First-principles data

DFT-r2SCAN gives elemental tantalum (space group Im-3m) ((100) equi-biaxial tensile straining with free Poisson relaxation perpendicular to the plane) a distance between the Ta-Ta neighbours that the load stretches most (at 0% biaxial strain) of 3.303 Å, a distance between the Ta-Ta neighbours that the load stretches most (at 0.8% biaxial strain) of 3.329 Å, a distance between the Ta-Ta neighbours that the load stretches most (at 2% biaxial strain) of 3.369 Å, a distance between the Ta-Ta neighbours that the load stretches most (at 3% biaxial strain) of 3.402 Å, a distance between the Ta-Ta neighbours that the load stretches most (at 3.5% biaxial strain) of 3.419 Å and a distance between the Ta-Ta neighbours that the load stretches most (at 3.8% biaxial strain) of 3.427 Å.